Simulation summary

Compound & Space group & Theory & Result \\
\hline
Hg$_2$GeS$_4$ & #121 & HSE06 hybrid DFT & calculated E$_g$ (direct) 2.06 eV; bandgap calculated with spin–orbit coupling (SOC) 2.03 eV; volumetric mass density 5.56 g cm⁻³; signed distance to the hull of all other phases (positive above) -1 meV per atom \\
RaW$_3$O$_{10}$ & #14 & r²SCANh & calculated E$_g$ (direct) 4.17 eV; bandgap calculated with spin–orbit coupling (SOC) 4.11 eV; volumetric mass density 7.71 g cm⁻³; signed distance to the hull of all other phases (positive above) 6 meV per atom \\
ordered Mg$_{0.25}$Cd$_{0.25}$Zn$_{0.5}$Se & #121 & r2SCAN meta-GGA & calculated E$_g$ (direct) 1.90 eV \\
orthorhombic Sr$_2$SiO$_4$ & - & HSE06 hybrid DFT & calculated E$_g$ (direct) 6.24 eV; bandgap calculated with spin–orbit coupling (SOC) 6.24 eV \\